S<sub>2</sub>TiV(010) surface (Pmc2<sub>1</sub>), 5.8 Å slab | LDA | calculated band gap 0.0 eV